Computed values

trigonal MgCdS2 (space group No. 156), +1% biaxial strain in the (10-10) plane by GLLB-SC → electron band mass 0.24 m_0
triclinic C4H12F4O2Se2Sn2 (space group No. 2), at 1.5 GPa by r²SCAN+D3(BJ) → electron band mass 1.31 m_0
monoclinic C10H8I2N2Pt (space group No. 15), at 2 GPa by rVV10 (remark: doubtful) → electron band mass 2.64 m_0
orthorhombic thiourea (space group No. 18), at 0.5 GPa by r²SCAN+rVV10 → electron band mass 1.13 m_0